Relaxed structures from a DFT study of Al(CH3)3 adsorbed on Mo(321) precovered with 3.0 (CH3)3CN per nm²

They can include metastable forms and reference structures, such as a clean host or a free molecule. Learned potentials proposed many of the starting structures, and made any amorphous part.

A slab (AlC23H54Mo99N5), relaxed in rev-vdW-DF2 with the first 45 atoms held:
182
Lattice="13.6343 0 0 -5.9991 12.2436 0 0 0 30" pbc="T T F"
Mo 0 0 6
Mo 2.363 1.36 6
Mo 4.727 2.721 6
Mo 7.09 4.081 6
Mo 9.453 5.442 6
Mo -1.818 6.802 6
Mo 0.545 8.162 6
Mo 2.909 9.523 6
Mo 5.272 10.883 6
Mo 9.271 0.291 6.841
Mo 11.635 1.652 6.841
Mo 0.364 3.012 6.841
Mo 2.727 4.373 6.841
Mo 5.09 5.733 6.841
Mo 7.453 7.093 6.841
Mo -3.818 8.454 6.841
Mo -1.454 9.814 6.841
Mo 0.909 11.175 6.841
Mo 4.908 0.583 7.683
Mo 7.272 1.943 7.683
Mo 9.635 3.304 7.683
Mo -1.636 4.664 7.683
Mo 0.727 6.025 7.683
Mo 3.09 7.385 7.683
Mo 5.454 8.745 7.683
Mo 7.817 10.106 7.683
Mo -3.454 11.466 7.683
Mo 0.545 0.875 8.525
Mo 2.909 2.235 8.525
Mo 5.272 3.595 8.525
Mo 7.635 4.956 8.525
Mo 9.998 6.316 8.525
Mo -1.272 7.677 8.525
Mo 1.091 9.037 8.525
Mo 3.454 10.397 8.525
Mo 5.817 11.758 8.525
Mo 9.817 1.166 9.366
Mo 12.18 2.526 9.366
Mo 0.909 3.887 9.366
Mo 3.272 5.247 9.366
Mo 5.636 6.608 9.366
Mo 7.999 7.968 9.366
Mo -3.272 9.328 9.366
Mo -0.909 10.689 9.366
Mo 1.454 12.049 9.366
Mo 3.093 0.116 10.208
Mo 5.456 1.474 10.208
Mo 7.825 2.844 10.226
Mo 10.182 4.196 10.233
Mo -1.087 5.551 10.21
Mo 1.27 6.915 10.221
Mo 3.628 8.272 10.22
Mo 6 9.642 10.22
Mo -5.271 10.999 10.225
Mo -0.697 8.576 11.044
Mo 4.031 11.281 11.033
Mo 12.383 0.421 11.068
Mo 1.124 1.782 11.063
Mo 3.468 3.149 11.075
Mo 5.854 4.491 11.06
Mo 8.211 5.856 11.066
Mo -3.066 7.222 11.06
Mo 1.651 9.934 11.076
Mo 8.009 0.681 11.896
Mo 10.348 2.029 11.885
Mo -0.897 3.424 11.927
Mo 1.443 4.768 11.864
Mo 3.805 6.136 11.914
Mo 6.158 7.483 11.86
Mo 8.522 8.846 11.91
Mo -2.724 10.202 11.884
Mo -0.372 11.569 11.92
Mo 6.03 2.381 12.732
Mo 10.749 5.069 12.736
Mo -4.718 11.86 12.744
Mo 3.65 0.958 12.753
Mo 8.441 3.665 12.813
Mo -0.519 6.438 12.75
Mo 1.822 7.766 12.774
Mo 4.218 9.139 12.762
Mo 6.561 10.482 12.761
Mo 12.931 1.269 13.433
Mo 6.357 5.368 13.449
Mo 8.7 6.691 13.446
Mo -2.563 8.077 13.45
Mo 2.2 10.772 13.435
Mo 4 4.006 13.456
Mo 4.555 12.128 13.509
Mo 1.671 2.665 13.58
Mo -0.223 9.424 13.574
Mo 6.201 0.173 14.255
Mo 8.475 1.443 14.284
Mo -0.348 4.341 14.304
Mo 4.397 6.974 14.347
Mo -4.574 9.649 14.341
Mo -2.293 11.016 14.347
Mo 10.969 2.787 14.422
Mo 1.986 5.676 14.373
Mo 6.687 8.297 14.372
N 10.267 1.076 15.311
N -0.462 10.703 15.314
Al 3.413 1.329 15.413
H 0.886 2.768 15.647
N -1.789 4.013 15.673
N 3.156 6.37 15.827
N 7.922 8.922 15.825
H 2.029 9.782 15.861
H 3.82 10.817 15.91
H 5.587 10.755 15.929
H 12.861 0.381 15.994
H -2.061 6.66 15.966
C 1.827 2.404 16.148
H 5.222 3.037 16.12
H 0.184 8.174 16.093
H 6.018 1.493 16.232
H 9.488 5.328 16.164
C -3.317 11.763 16.327
H -4.41 11.855 16.274
C 5.032 1.991 16.416
H -3.07 10.674 16.398
H 1.826 11.496 16.379
C 4.707 11.151 16.46
C 10.767 0.439 16.569
H 2.26 3.28 16.646
C 0.064 10.276 16.642
C 1.575 10.451 16.623
H -0.545 6.076 16.671
C 12.238 0.807 16.809
H 12.398 1.888 16.838
C -1.633 6.122 16.828
H -1.375 8.683 16.797
H 1.418 1.719 16.909
C -2.199 4.714 16.902
H -3.656 7.687 16.872
C -0.288 8.813 16.861
H 9.464 3.759 16.984
C 9.908 4.765 17.015
H 7.661 6.478 16.995
H 5.287 5.495 17.113
H 4.415 8.178 17.245
C 3.265 6.317 17.295
H 6.217 7.47 17.276
C 8.061 8.603 17.26
H -2.978 12.144 17.306
H 4.027 4.287 17.427
H 4.883 1.96 17.512
H 4.673 10.692 17.461
H 8.837 0.616 17.576
H 1.623 4.896 17.56
C 7.265 7.33 17.565
C 9.532 8.36 17.611
H -3.534 9.3 17.626
H 2.031 10.213 17.596
C 9.884 0.913 17.733
C 4.359 5.304 17.67
H 1.155 6.605 17.744
H 2.724 8.366 17.731
H -0.368 12.166 17.673
H 12.592 0.364 17.755
H 9.91 2.004 17.833
H -1.836 6.679 17.753
C 3.603 7.719 17.825
C -0.487 11.088 17.825
C 1.947 5.873 17.944
H 0.048 8.475 17.855
H 8.03 10.7 17.857
H -0.503 3.901 18.017
H 9.602 5.253 17.954
H 6.452 9.879 18.002
H -1.544 10.865 18.011
C -1.587 4.035 18.145
C 7.533 9.757 18.126
H 11.596 3.059 18.354
H 7.297 7.086 18.64
H 9.62 7.902 18.609
H 10.229 0.468 18.68
H 4.575 5.348 18.75
H 0.07 10.808 18.732
H 3.897 7.681 18.887
H -1.753 4.678 19.024
H 2.066 5.787 19.036
H 7.74 9.547 19.188

A slab (AlC23H54Mo99N5), relaxed in rev-vdW-DF2 with the first 45 atoms held:
182
Lattice="13.6343 0 0 -5.9991 12.2436 0 0 0 30" pbc="T T F"
Mo 0 0 6
Mo 2.363 1.36 6
Mo 4.727 2.721 6
Mo 7.09 4.081 6
Mo 9.453 5.442 6
Mo -1.818 6.802 6
Mo 0.545 8.162 6
Mo 2.909 9.523 6
Mo 5.272 10.883 6
Mo 9.271 0.291 6.841
Mo 11.635 1.652 6.841
Mo 0.364 3.012 6.841
Mo 2.727 4.373 6.841
Mo 5.09 5.733 6.841
Mo 7.453 7.093 6.841
Mo -3.818 8.454 6.841
Mo -1.454 9.814 6.841
Mo 0.909 11.175 6.841
Mo 4.908 0.583 7.683
Mo 7.272 1.943 7.683
Mo 9.635 3.304 7.683
Mo -1.636 4.664 7.683
Mo 0.727 6.025 7.683
Mo 3.09 7.385 7.683
Mo 5.454 8.745 7.683
Mo 7.817 10.106 7.683
Mo -3.454 11.466 7.683
Mo 0.545 0.875 8.525
Mo 2.909 2.235 8.525
Mo 5.272 3.595 8.525
Mo 7.635 4.956 8.525
Mo 9.998 6.316 8.525
Mo -1.272 7.677 8.525
Mo 1.091 9.037 8.525
Mo 3.454 10.397 8.525
Mo 5.817 11.758 8.525
Mo 9.817 1.166 9.366
Mo 12.18 2.526 9.366
Mo 0.909 3.887 9.366
Mo 3.272 5.247 9.366
Mo 5.636 6.608 9.366
Mo 7.999 7.968 9.366
Mo -3.272 9.328 9.366
Mo -0.909 10.689 9.366
Mo 1.454 12.049 9.366
Mo 3.077 0.12 10.214
Mo 5.439 1.47 10.21
Mo 7.822 2.831 10.211
Mo 10.2 4.207 10.221
Mo 1.281 6.916 10.201
Mo 3.632 8.273 10.211
Mo 6.002 9.644 10.184
Mo -5.275 10.999 10.212
Mo -1.091 5.546 10.252
Mo 5.855 4.502 11.045
Mo 12.378 0.432 11.089
Mo 1.113 1.79 11.071
Mo 3.472 3.132 11.055
Mo 8.235 5.849 11.057
Mo -3.05 7.23 11.088
Mo -0.694 8.577 11.06
Mo 1.661 9.941 11.079
Mo 4.024 11.303 11.059
Mo 6.219 7.497 11.846
Mo 7.982 0.703 11.887
Mo 10.348 2.052 11.887
Mo 1.474 4.788 11.918
Mo 3.856 6.153 11.861
Mo 8.529 8.845 11.86
Mo -2.743 10.232 11.913
Mo -0.39 11.565 11.868
Mo -0.906 3.405 11.979
Mo 6.013 2.325 12.733
Mo 8.367 3.706 12.737
Mo 4.274 9.103 12.711
Mo 6.584 10.488 12.735
Mo -4.687 11.856 12.748
Mo 3.653 1.003 12.785
Mo -0.477 6.423 12.759
Mo 1.852 7.804 12.822
Mo 10.706 5.1 12.884
Mo 4.067 3.984 13.425
Mo -2.55 8.102 13.444
Mo 12.916 1.252 13.537
Mo 6.348 5.375 13.453
Mo 8.673 6.775 13.501
Mo -0.269 9.472 13.533
Mo 2.149 10.722 13.473
Mo 1.646 2.641 13.557
Mo 4.459 12.061 13.587
Mo 2.101 5.52 14.216
Mo 4.42 7.008 14.184
Mo 8.459 1.534 14.297
Mo 10.753 2.743 14.251
Mo 6.096 0.188 14.356
Mo -0.513 4.298 14.37
Mo 6.82 8.527 14.398
Mo -4.526 9.727 14.416
Mo -2.187 11.081 14.389
N 1.505 9.029 14.531
N 11.191 4.605 14.974
N 1.291 3.99 15.325
Al 6.369 11.095 15.324
H 8.612 4.982 15.563
H 9.338 6.665 15.595
H 3.559 11.945 15.638
H -0.2 1.289 15.673
H 3.854 8.887 15.69
N 7.157 1.14 15.764
H 0.872 6.747 15.913
H 3.204 7.172 15.946
N -3.401 10.363 15.909
H 3.603 2.668 16.033
C 1.715 8.755 15.976
C -0.13 0.266 16.141
H 2.205 1.574 16.126
C 9.263 5.675 16.119
H -0.296 8.037 16.095
C 4.559 11.713 16.084
H 0.936 0.031 16.171
H -2.047 7.032 16.161
C 3.135 8.257 16.245
C 10.667 5.094 16.279
H 5.826 3.364 16.444
C 0.702 7.718 16.418
C 6.418 9.226 16.541
H 0.544 10.489 16.495
C 2.696 2.429 16.614
H 7.064 8.319 16.645
H 2.283 10.774 16.567
H 10.813 0.343 16.7
C 1.783 3.648 16.7
H 7.555 3.629 16.721
H 3.488 5.022 16.659
H 9.937 3.117 16.765
C -2.04 6.16 16.837
C 1.502 10.039 16.78
H 4.336 10.864 16.75
H -1.008 5.787 16.895
H 5.424 8.964 16.919
H 4.843 0.904 16.977
C 6.9 1.597 17.141
C 6.667 3.116 17.111
H 8.794 5.898 17.092
H 13.129 0.451 17.166
H -0.065 2.619 17.236
C 10.587 3.887 17.223
H 9.614 8.115 17.197
H -1.512 8.868 17.222
H -1.158 10.607 17.215
C 2.625 4.785 17.307
H 3.386 8.273 17.317
H 6.857 9.932 17.268
H 11.578 3.447 17.393
C -3.251 10.143 17.372
H 2.031 5.692 17.474
H 0.714 7.563 17.509
H 3.005 2.126 17.625
C 0.608 3.38 17.645
C 5.66 0.903 17.715
H 9.021 1.703 17.683
C -1.786 9.83 17.659
H 2.943 0.02 17.844
H 0.039 4.303 17.827
H -2.355 6.486 17.84
C -4.093 8.966 17.883
H 1.496 9.831 17.863
H 8.489 9.239 17.997
H -0.11 12.107 17.98
H 8.233 0.176 18.124
C 8.09 1.263 18.056
H 6.451 3.499 18.122
H -4.699 11.626 18.099
H 10.146 4.16 18.195
C -3.631 11.395 18.18
H 3.025 4.461 18.282
H 5.309 1.412 18.628
H 0.981 3.019 18.617
H -1.592 9.792 18.744
H -3.728 8.648 18.873
H 7.904 1.651 19.071
H -3.4 11.218 19.243

A slab (AlC23H54Mo99N5), relaxed in rev-vdW-DF2 with the first 45 atoms held:
182
Lattice="13.6343 0 0 -5.9991 12.2436 0 0 0 30" pbc="T T F"
Mo 0 0 6
Mo 2.363 1.36 6
Mo 4.727 2.721 6
Mo 7.09 4.081 6
Mo 9.453 5.442 6
Mo -1.818 6.802 6
Mo 0.545 8.162 6
Mo 2.909 9.523 6
Mo 5.272 10.883 6
Mo 9.271 0.291 6.841
Mo 11.635 1.652 6.841
Mo 0.364 3.012 6.841
Mo 2.727 4.373 6.841
Mo 5.09 5.733 6.841
Mo 7.453 7.093 6.841
Mo -3.818 8.454 6.841
Mo -1.454 9.814 6.841
Mo 0.909 11.175 6.841
Mo 4.908 0.583 7.683
Mo 7.272 1.943 7.683
Mo 9.635 3.304 7.683
Mo -1.636 4.664 7.683
Mo 0.727 6.025 7.683
Mo 3.09 7.385 7.683
Mo 5.454 8.745 7.683
Mo 7.817 10.106 7.683
Mo -3.454 11.466 7.683
Mo 0.545 0.875 8.525
Mo 2.909 2.235 8.525
Mo 5.272 3.595 8.525
Mo 7.635 4.956 8.525
Mo 9.998 6.316 8.525
Mo -1.272 7.677 8.525
Mo 1.091 9.037 8.525
Mo 3.454 10.397 8.525
Mo 5.817 11.758 8.525
Mo 9.817 1.166 9.366
Mo 12.18 2.526 9.366
Mo 0.909 3.887 9.366
Mo 3.272 5.247 9.366
Mo 5.636 6.608 9.366
Mo 7.999 7.968 9.366
Mo -3.272 9.328 9.366
Mo -0.909 10.689 9.366
Mo 1.454 12.049 9.366
Mo 3.086 0.118 10.217
Mo 5.449 1.467 10.211
Mo 7.821 2.836 10.213
Mo 10.179 4.192 10.202
Mo -1.083 5.551 10.222
Mo 1.283 6.919 10.221
Mo 3.657 8.283 10.229
Mo 6.017 9.638 10.219
Mo -5.272 10.985 10.238
Mo 5.846 4.498 11.031
Mo -3.048 7.213 11.04
Mo 12.395 0.414 11.097
Mo 1.113 1.77 11.071
Mo 3.472 3.12 11.079
Mo 8.198 5.857 11.063
Mo -0.708 8.561 11.07
Mo 1.671 9.946 11.068
Mo 4.03 11.299 11.066
Mo -0.367 11.571 11.849
Mo 7.975 0.714 11.899
Mo 10.385 2.074 11.901
Mo -0.896 3.419 11.889
Mo 1.464 4.77 11.911
Mo 3.838 6.126 11.898
Mo 6.2 7.522 11.912
Mo 8.584 8.854 11.902
Mo -2.704 10.217 11.914
Mo 6.027 2.344 12.743
Mo 10.739 5.098 12.747
Mo 3.675 1.016 12.782
Mo 8.36 3.739 12.755
Mo -0.518 6.431 12.791
Mo 1.842 7.815 12.758
Mo 4.213 9.12 12.787
Mo -4.624 11.865 12.788
Mo 6.577 10.552 12.875
Mo 4.055 3.965 13.445
Mo 12.904 1.206 13.54
Mo 6.345 5.331 13.539
Mo 8.792 6.702 13.46
Mo -0.122 9.443 13.466
Mo 2.173 10.793 13.46
Mo 4.425 12.169 13.517
Mo 1.579 2.59 13.591
Mo -2.525 8.059 13.572
Mo 10.843 2.912 14.225
Mo 2.031 5.546 14.22
Mo 6.81 8.235 14.242
Mo -2.073 11.03 14.236
Mo 6.155 0.173 14.346
Mo 8.514 1.56 14.32
Mo -0.525 4.189 14.255
Mo 4.266 6.893 14.274
Mo -4.573 9.62 14.301
N 6.138 11.781 14.585
N 1.251 3.918 15.293
N 6.083 6.576 15.306
N -2.755 9.328 15.314
N 7.341 0.884 15.789
H 7.967 4.627 15.951
H -0.415 8.076 16.018
H 5.756 9.412 15.991
H 8.614 6.283 16.081
H 4.319 10.438 16.073
C 6.198 11.551 16.053
H -5.307 12.089 16.109
H 7.973 10.312 16.153
H 3.656 3.376 16.325
H 12.078 1.457 16.442
H 2.71 1.881 16.439
H 5.601 4.162 16.448
H -2.631 6.837 16.381
H -0.302 9.823 16.391
C 5.352 10.34 16.443
H 10.528 0.602 16.53
C 7.643 11.325 16.506
C 7.939 5.548 16.557
C 1.542 3.694 16.735
C 6.518 6.111 16.653
C -0.759 8.869 16.707
C -2.291 8.972 16.684
C 11.598 0.525 16.777
H 0.352 1.905 16.945
C 2.836 2.888 16.871
H 2.433 5.687 16.942
C -2.878 7.625 17.113
H -0.562 3.41 17.25
C 5.58 5.011 17.15
H 4.549 5.385 17.216
H 9.661 7.698 17.191
H 5.23 0.142 17.278
C 7.29 0.844 17.256
H 7.189 8.077 17.333
H 1.329 10.906 17.298
H -2.421 11.056 17.329
H 5.398 1.913 17.356
C 0.408 2.906 17.389
C 1.657 5.064 17.424
H 0.7 5.607 17.355
H 9.144 1.977 17.511
H 7.666 2.966 17.537
H 5.347 10.2 17.536
H 2.93 11.661 17.454
H 8.343 5.314 17.557
C 6.491 7.281 17.645
H 7.72 11.294 17.605
C 5.827 0.964 17.705
H 5.48 7.711 17.711
H -0.391 8.63 17.718
H -3.852 10.076 17.733
C -2.755 10.061 17.664
C 1.875 11.75 17.742
C 8.098 2.006 17.849
H 11.707 0.44 17.87
H 3.13 2.785 17.929
H 10.665 4.461 18.012
H 5.884 4.654 18.148
H -2.473 7.33 18.094
H 0.584 2.798 18.471
H 1.922 4.953 18.488
H 6.785 6.937 18.65
H -2.349 9.879 18.672
H 5.743 0.918 18.803
H 1.806 11.679 18.84
H 8.09 1.96 18.95
C 10.907 4.399 19.088
H -1.677 4.713 19.197
H 10.839 3.333 19.359
H 7.462 4.156 19.911
Al 9.677 5.519 20.141
H 9.611 8.083 20.312
H -2.367 7.535 20.64
C 7.901 4.841 20.651
C -3.429 7.294 20.804
H 7.175 5.646 20.85
H 7.991 4.265 21.591
H 10.002 7.389 21.884

A slab (AlC23H54Mo99N5), relaxed in rev-vdW-DF2 with the first 45 atoms held:
182
Lattice="13.6343 0 0 -5.9991 12.2436 0 0 0 30" pbc="T T F"
Mo 0 0 6
Mo 2.363 1.36 6
Mo 4.727 2.721 6
Mo 7.09 4.081 6
Mo 9.453 5.442 6
Mo -1.818 6.802 6
Mo 0.545 8.162 6
Mo 2.909 9.523 6
Mo 5.272 10.883 6
Mo 9.271 0.292 6.842
Mo 11.635 1.652 6.842
Mo 0.364 3.012 6.842
Mo 2.727 4.373 6.842
Mo 5.09 5.733 6.842
Mo 7.453 7.094 6.842
Mo -3.818 8.454 6.842
Mo -1.454 9.814 6.842
Mo 0.909 11.175 6.842
Mo 4.908 0.583 7.683
Mo 7.272 1.943 7.683
Mo 9.635 3.304 7.683
Mo -1.636 4.664 7.683
Mo 0.727 6.025 7.683
Mo 3.09 7.385 7.683
Mo 5.454 8.745 7.683
Mo 7.817 10.106 7.683
Mo -3.454 11.466 7.683
Mo 0.545 0.874 8.525
Mo 2.909 2.235 8.525
Mo 5.272 3.595 8.525
Mo 7.635 4.956 8.525
Mo 9.998 6.316 8.525
Mo -1.272 7.676 8.525
Mo 1.091 9.037 8.525
Mo 3.454 10.397 8.525
Mo 5.817 11.758 8.525
Mo 9.817 1.166 9.366
Mo 12.18 2.526 9.366
Mo 0.909 3.887 9.366
Mo 3.272 5.247 9.366
Mo 5.636 6.608 9.366
Mo 7.999 7.968 9.366
Mo -3.272 9.328 9.366
Mo -0.909 10.689 9.366
Mo 1.454 12.049 9.366
Mo 3.086 0.118 10.217
Mo 5.45 1.466 10.211
Mo 7.821 2.836 10.212
Mo 10.179 4.192 10.202
Mo -1.082 5.551 10.222
Mo 1.283 6.919 10.221
Mo 3.657 8.283 10.229
Mo 6.018 9.639 10.219
Mo -5.272 10.985 10.238
Mo 5.846 4.498 11.031
Mo -3.048 7.213 11.039
Mo 12.395 0.414 11.098
Mo 1.112 1.77 11.072
Mo 3.472 3.12 11.08
Mo 8.198 5.857 11.062
Mo -0.708 8.561 11.069
Mo 1.671 9.946 11.069
Mo 4.03 11.299 11.067
Mo -0.367 11.57 11.85
Mo 7.976 0.714 11.899
Mo 10.385 2.073 11.901
Mo -0.896 3.419 11.889
Mo 1.464 4.77 11.912
Mo 3.838 6.127 11.898
Mo 6.2 7.522 11.912
Mo 8.584 8.854 11.902
Mo -2.704 10.218 11.914
Mo 6.026 2.344 12.742
Mo 10.739 5.098 12.746
Mo 3.675 1.016 12.783
Mo 8.36 3.739 12.755
Mo -0.518 6.431 12.79
Mo 1.842 7.814 12.758
Mo 4.213 9.12 12.787
Mo -4.624 11.865 12.789
Mo 6.578 10.552 12.876
Mo 4.054 3.965 13.444
Mo 12.903 1.206 13.542
Mo 6.345 5.332 13.538
Mo 8.792 6.702 13.46
Mo -0.122 9.444 13.466
Mo 2.174 10.793 13.461
Mo 4.426 12.168 13.519
Mo 1.579 2.591 13.593
Mo -2.524 8.058 13.569
Mo 10.842 2.912 14.224
Mo 2.031 5.544 14.221
Mo 6.811 8.234 14.244
Mo -2.071 11.031 14.236
Mo 6.155 0.173 14.347
Mo 8.513 1.561 14.319
Mo -0.527 4.19 14.254
Mo 4.267 6.893 14.273
Mo -4.572 9.618 14.3
N 6.14 11.779 14.586
N 1.245 3.921 15.296
N 6.081 6.575 15.306
N -2.751 9.325 15.309
N 7.339 0.891 15.788
H 7.975 4.632 15.954
H -0.461 7.968 16.023
H 5.795 9.4 16
H 8.608 6.292 16.097
H 4.339 10.403 16.064
C 6.2 11.546 16.055
H -5.312 12.111 16.118
H 7.993 10.33 16.158
H 3.636 3.342 16.35
H -0.268 9.721 16.332
H 12.046 1.45 16.448
H 5.602 4.15 16.415
H -2.712 6.847 16.409
C 5.37 10.323 16.442
H 10.51 0.566 16.53
H 2.662 1.865 16.452
C 7.647 11.337 16.512
C 7.935 5.549 16.563
C 1.524 3.698 16.741
C 6.508 6.101 16.652
C -0.761 8.798 16.687
C -2.288 8.968 16.679
C 11.581 0.509 16.779
C 2.802 2.869 16.887
H 2.445 5.679 16.939
H 0.297 1.934 16.956
C 5.576 4.988 17.13
C -2.927 7.653 17.131
H -0.589 3.459 17.245
H 4.542 5.356 17.197
H 9.616 7.77 17.21
H 5.209 0.235 17.282
C 7.295 0.854 17.255
H 1.234 10.918 17.316
H -2.307 11.06 17.3
H 5.449 1.996 17.374
C 0.371 2.937 17.393
C 1.661 5.07 17.425
H 0.712 5.626 17.355
H 7.164 8.06 17.366
H 2.873 11.597 17.418
H 9.191 1.922 17.5
H 7.748 2.961 17.538
H 5.359 10.188 17.536
H 8.333 5.312 17.565
C -2.695 10.089 17.647
H 7.721 11.306 17.611
C 5.84 1.028 17.714
C 6.464 7.26 17.657
H 5.451 7.686 17.711
H -0.389 8.58 17.702
H -3.79 10.164 17.712
C 1.832 11.738 17.737
C 8.148 1.986 17.844
H 11.689 0.423 17.873
H 3.084 2.757 17.948
H 10.666 4.513 18.09
H 5.877 4.617 18.123
H -2.533 7.356 18.115
H 0.538 2.833 18.478
H 1.926 4.958 18.489
H 6.741 6.905 18.662
H -2.302 9.898 18.658
H 5.76 0.978 18.812
H 1.791 11.677 18.837
H 8.147 1.937 18.945
C 10.847 4.466 19.18
H -1.759 4.828 19.343
H 10.812 3.399 19.454
H 7.391 4.021 19.938
Al 9.506 5.533 20.149
H 9.271 8.09 20.093
H -2.721 7.689 20.627
C 7.786 4.734 20.676
C 9.858 7.387 20.71
H 7.009 5.486 20.879
H 7.923 4.163 21.613
H 9.538 7.553 21.752

A slab (AlC23H54Mo99N5), relaxed in rev-vdW-DF2 with the first 45 atoms held:
182
Lattice="13.6343 0 0 -5.9991 12.2436 0 0 0 32.5" pbc="T T F"
Mo 0 0 6
Mo 2.363 1.36 6
Mo 4.727 2.721 6
Mo 7.09 4.081 6
Mo 9.453 5.442 6
Mo -1.818 6.802 6
Mo 0.545 8.162 6
Mo 2.909 9.523 6
Mo 5.272 10.883 6
Mo 9.271 0.291 6.841
Mo 11.635 1.652 6.841
Mo 0.364 3.012 6.841
Mo 2.727 4.373 6.841
Mo 5.09 5.733 6.841
Mo 7.453 7.093 6.841
Mo -3.818 8.454 6.841
Mo -1.454 9.814 6.841
Mo 0.909 11.175 6.841
Mo 4.908 0.583 7.683
Mo 7.272 1.943 7.683
Mo 9.635 3.304 7.683
Mo -1.636 4.664 7.683
Mo 0.727 6.025 7.683
Mo 3.09 7.385 7.683
Mo 5.454 8.745 7.683
Mo 7.817 10.106 7.683
Mo -3.454 11.466 7.683
Mo 0.545 0.875 8.525
Mo 2.909 2.235 8.525
Mo 5.272 3.595 8.525
Mo 7.635 4.956 8.525
Mo 9.998 6.316 8.525
Mo -1.272 7.677 8.525
Mo 1.091 9.037 8.525
Mo 3.454 10.397 8.525
Mo 5.817 11.758 8.525
Mo 9.817 1.166 9.366
Mo 12.18 2.526 9.366
Mo 0.909 3.887 9.366
Mo 3.272 5.247 9.366
Mo 5.636 6.608 9.366
Mo 7.999 7.968 9.366
Mo -3.272 9.328 9.366
Mo -0.909 10.689 9.366
Mo 1.454 12.049 9.366
Mo 3.086 0.118 10.217
Mo 5.439 1.468 10.216
Mo 7.817 2.829 10.219
Mo 10.198 4.207 10.217
Mo -1.087 5.551 10.245
Mo 1.281 6.916 10.207
Mo 3.629 8.266 10.212
Mo 6.003 9.643 10.201
Mo -5.269 10.999 10.219
Mo 5.85 4.497 11.049
Mo 12.392 0.428 11.083
Mo 1.121 1.789 11.057
Mo 3.474 3.132 11.06
Mo 8.228 5.843 11.053
Mo -3.043 7.231 11.087
Mo -0.683 8.58 11.068
Mo 1.661 9.935 11.087
Mo 4.021 11.3 11.067
Mo 7.977 0.698 11.891
Mo 10.341 2.055 11.876
Mo 1.467 4.791 11.914
Mo 3.851 6.153 11.878
Mo 6.216 7.499 11.884
Mo 8.537 8.848 11.851
Mo -2.737 10.232 11.924
Mo -0.371 11.561 11.878
Mo -0.916 3.414 11.961
Mo 6.005 2.322 12.745
Mo 8.377 3.692 12.741
Mo 4.268 9.115 12.722
Mo 3.64 0.994 12.786
Mo -0.481 6.438 12.768
Mo 1.854 7.806 12.848
Mo 6.588 10.504 12.766
Mo -4.706 11.863 12.756
Mo 10.695 5.098 12.867
Mo 4.053 3.975 13.444
Mo 12.88 1.25 13.472
Mo 1.61 2.617 13.53
Mo 6.333 5.335 13.45
Mo 8.702 6.747 13.486
Mo -2.536 8.099 13.451
Mo 2.199 10.742 13.504
Mo 4.504 12.074 13.483
Mo -0.236 9.48 13.562
Mo 2.089 5.488 14.226
Mo 4.409 6.986 14.237
Mo 6.799 8.396 14.236
Mo 8.511 1.467 14.313
Mo 10.754 2.724 14.266
Mo 6.091 0.202 14.355
Mo -0.543 4.315 14.351
Mo -4.581 9.698 14.369
Mo -2.183 11.076 14.37
N 1.557 9.05 14.56
N 11.181 4.605 14.99
N 1.235 3.931 15.285
H 8.612 4.949 15.545
H 9.233 6.68 15.566
H 3.992 8.746 15.736
N 7.181 1.13 15.757
N -3.429 10.391 15.818
H -2.143 7.185 15.932
H 0.7 6.979 16.002
H 3.147 7.084 15.969
C 1.823 8.826 16.01
H 3.122 2.095 16.055
C 9.225 5.684 16.088
H 0.681 1.467 16.317
C 10.664 5.2 16.255
C 3.192 8.177 16.264
H -0.252 8.419 16.403
H 2.626 10.818 16.402
H 5.957 3.378 16.457
H 3.659 3.744 16.476
C 0.722 7.933 16.559
H 0.861 10.679 16.586
C 2.956 2.937 16.749
C 1.514 3.443 16.668
C -2.101 6.371 16.682
H 7.692 3.59 16.755
H -1.052 6.061 16.773
C 1.815 10.16 16.758
H -0.502 2.649 16.903
C 0.54 2.312 17.009
H 10.166 3.216 17.005
H 4.875 1.022 17.086
C 6.979 1.578 17.142
C 6.784 3.102 17.129
H 8.743 5.898 17.056
H 8.024 9.507 17.211
C 10.697 4.119 17.348
H 3.447 8.169 17.335
H 9.289 8.248 17.278
C -3.573 10.291 17.279
H -5.02 11.891 17.435
H 2.673 0.196 17.511
H 9.132 1.579 17.51
H 2.053 5.405 17.452
H 11.73 3.84 17.595
H 0.859 7.726 17.633
H -1.918 8.907 17.575
C 9.002 9.241 17.649
H -1.453 10.623 17.609
C 1.352 4.586 17.678
H 0.33 4.989 17.67
H -2.435 6.77 17.653
C 5.743 0.908 17.752
H 3.19 2.606 17.774
H 1.94 9.995 17.841
C -4.022 11.649 17.823
C -2.228 9.904 17.907
H -0.077 12.08 17.91
C 8.212 1.223 17.994
H 0.692 1.962 18.041
H 8.3 0.137 18.125
H 6.569 3.479 18.142
H 10.206 4.474 18.268
H 5.496 1.356 18.728
H 1.566 4.222 18.695
H 8.879 9.179 18.743
H -4.065 11.631 18.925
H 8.135 1.688 18.991
H -2.302 9.898 19.007
H 0.57 1.029 20.603
H -4.658 10.159 21.156
C 0.821 1.339 21.63
H 1.812 1.822 21.57
H 0.108 2.12 21.935
C -4.363 10.354 22.199
H -3.259 10.384 22.205
H 8.976 9.485 22.804
Al -5.097 12.053 22.864
C 0.319 0.007 24.729
H 12.96 0.481 24.795
H 1.006 0.67 25.283
H 7.91 11.298 25.277
